First-principles data

[r²SCAN+rVV10] BaAsS3 (Pna2_1): mean Bader effective charge QB of Ba = 1.53 e, mean Bader effective charge QB of As = 0.93 e, mean Bader effective charge QB of S = -0.82 e
[r2SCAN meta-GGA] Cs3AgCd2F9 (P-3m1): mean Bader effective charge QB of Cs = 0.92 e, mean Bader effective charge QB of Ag = 1.21 e, mean Bader effective charge QB of Cd = 1.50 e, mean Bader effective charge QB of F = -0.77 e